Simulation summary

ordered PdGe₀.₅Si₀.₅ [P2₁], +1.6% biaxial strain in the (001) plane by DFT (PBEsol) -> longest distance from Ge to its first shell of neighbours 3.336 Å, strain normal to the (001) plane -3.203 %
Si₃CGe₂ [Imm2], -1% uniaxial strain along [010] by DFT (PBE) -> longest distance from Ge to its first shell of neighbours 2.406 Å, mean transverse strain 0.208 %
orthorhombic MgGeN₂ [Pna2₁], -1.5% uniaxial strain along [001] by DFT (PBEsol) -> longest distance from Ge to its first shell of neighbours 1.874 Å, mean transverse strain 0.356 %
GeSiCSn [Cm], -0.75% biaxial strain in the (100) plane by DFT (PBE) -> longest distance from Ge to its first shell of neighbours 2.702 Å, strain normal to the (100) plane 0.387 %
ordered YAlGe₀.₅Si₀.₅ [Amm2], at 8 GPa by DFT (PBEsol) -> longest distance from Ge to its first shell of neighbours 2.958 Å, change in volume -7.197 %
ordered Ge₁.₅Si₁.₅N₄ [Imm2], -4.5% uniaxial strain along [100] by DFT (PBE) -> longest distance from Ge to its first shell of neighbours 2.038 Å, mean transverse strain 0.808 %
Cu₂GeTe₃ [Imm2], -1% biaxial strain in the (100) plane by DFT (PBEsol) -> longest distance from Ge to its first shell of neighbours 2.695 Å, strain normal to the (100) plane 0.984 %
ordered TiSi₀.₇₅Ge₀.₂₅ [P2/m], +0.5% biaxial strain in the (001) plane by DFT (PBE) -> longest distance from Ge to its first shell of neighbours 3.039 Å, strain normal to the (001) plane -0.468 %
VW₂Ge₃Si₃ [Cm], -1.5% biaxial strain in the (001) plane by DFT (PBEsol) -> longest distance from Ge to its first shell of neighbours 2.719 Å, strain normal to the (001) plane 0.576 %
GeSi2O6 [C222] by DFT (PBEsol) -> longest distance from Ge to its first shell of neighbours 1.733 Å
ordered PtGe₀.₅Si₀.₅ [Pmma] by DFT (PBE) -> longest distance from Ge to its first shell of neighbours 2.613 Å
ordered Co₂Si₀.₂₅Ge₀.₇₅ [Imm2] by DFT (PBEsol) -> longest distance from Ge to its first shell of neighbours 2.587 Å
Ge₂Sb₂Te₅ [Cm], -1% biaxial strain in the (001) plane by DFT (PBEsol) -> longest distance from Ge to its first shell of neighbours 3.208 Å, strain normal to the (001) plane 0.444 %
GeSiN₂O [Cm], +1.5% uniaxial strain along [010] by DFT (PBE) -> longest distance from Ge to its first shell of neighbours 1.862 Å, mean transverse strain -0.344 %
PdPtGeSi [Pm], -1.2% uniaxial strain along [001] by DFT (r2SCAN) -> longest distance from Ge to its first shell of neighbours 2.931 Å, mean transverse strain 0.414 %
Ni4SiGe3 [Pm], -2% biaxial strain in the (001) plane by DFT (PBE) -> longest distance from Ge to its first shell of neighbours 2.785 Å, strain normal to the (001) plane 2.116 %
Pb7GeO8 [Cm], +1% biaxial strain in the (001) plane by rev-vdW-DF2 -> longest distance from Ge to its first shell of neighbours 1.949 Å, strain normal to the (001) plane -0.992 %
Si₂CGe [Cm], -1% biaxial strain in the (001) plane by DFT (PBEsol) -> longest distance from Ge to its first shell of neighbours 2.458 Å, strain normal to the (001) plane 0.709 %
GeSi₂N₄ [Pm], +1.6% uniaxial strain along [001] by DFT (PBEsol) -> longest distance from Ge to its first shell of neighbours 1.845 Å, mean transverse strain -0.472 %
LuGe₂ [Cmmm], +1% biaxial strain in the (100) plane by DFT (r2SCAN) -> longest distance from Ge to its first shell of neighbours 2.991 Å, strain normal to the (100) plane -0.571 %
SnSi₂Ge₃ [C222], +2% biaxial strain in the (001) plane by DFT (PBEsol) -> longest distance from Ge to its first shell of neighbours 2.611 Å, strain normal to the (001) plane -1.679 %
CoCuGe₂ [Pmn2₁], -1% biaxial strain in the (100) plane by DFT (PBEsol) -> longest distance from Ge to its first shell of neighbours 2.842 Å, strain normal to the (100) plane 1.362 %
ordered Ge₀.₅Si₂.₅N₄ [Pm], +2.4% biaxial strain in the (010) plane by DFT-LDA -> longest distance from Ge to its first shell of neighbours 1.854 Å, strain normal to the (010) plane -0.913 %
Pt₂Ge₃ [Pnma], +2.4% uniaxial strain along [001] by DFT (r2SCAN) -> longest distance from Ge to its first shell of neighbours 2.643 Å, mean transverse strain -0.907 %
ordered PtPdGe₀.₅Si₁.₅ [Pm], -3% biaxial strain in the (001) plane by DFT-LDA -> longest distance from Ge to its first shell of neighbours 2.754 Å, strain normal to the (001) plane 3.582 %
HfMn₃Fe₃SiGe₅ [P2], -0.8% biaxial strain in the (100) plane by DFT (PBEsol) -> longest distance from Ge to its first shell of neighbours 3.137 Å, strain normal to the (100) plane 0.476 %
ordered Ge₀.₃₇₅Si₀.₆₂₅ [Amm2], +3% biaxial strain in the (001) plane by DFT (r2SCAN) -> longest distance from Ge to its first shell of neighbours 2.438 Å, strain normal to the (001) plane -2.172 %
Pt₄Ni₂Ge₃ [Amm2], -1% uniaxial strain along [001] by DFT (PBEsol) -> longest distance from Ge to its first shell of neighbours 2.705 Å, mean transverse strain 0.548 %
FeNiGe₂ [Pmc2₁] by DFT (PBE) -> longest distance from Ge to its first shell of neighbours 2.819 Å
Pt₂PdNiGe₄ [Pm], -1.5% uniaxial strain along [001] by DFT (PBEsol) -> longest distance from Ge to its first shell of neighbours 2.895 Å, mean transverse strain 0.519 %
W₃GeSi₅ [Imm2], +0.8% biaxial strain in the (001) plane by DFT (PBE) -> longest distance from Ge to its first shell of neighbours 2.705 Å, strain normal to the (001) plane -0.275 %
ordered Zr₀.₅Ti₀.₅Si₀.₅Ge₀.₅ [Pm], at 12 GPa by DFT (PBEsol) -> longest distance from Ge to its first shell of neighbours 3.188 Å, change in volume -7.987 %